Computed values

amorphous In-Zn oxide (In:Zn = 5:1), In atom (bonded to 7 O at 2.10 to 2.55 Å), defect-free, quenched sample 3 / HSE06 on r2SCAN geometries (remark: such values missed their lab check, which had only other elements; a learned potential made the glass) / quadrupole coupling C_Q of ¹¹⁵In: 179 MHz
amorphous In-Ga-O with In:Ga = 2:1, In atom (neighbours O at 2.09, 2.10, 2.12, 2.17 and 2.25 Å; nearest metal Ga at 3.03 Å; 2.55 Å from the defect) at an O vacancy (charge +2; the missing O was bonded to 3 In; nearest metals In at 2.3 Å, In at 2.6 Å, Ga at 2.9 Å, In at 3.3 Å and Ga at 3.4 Å) / LAK on r2SCAN geometries (remark: such values missed their lab check, which had only other elements; a learned potential made the glass) / quadrupole coupling C_Q of ¹¹⁵In: 213 MHz / field-gradient asymmetry η: 0.56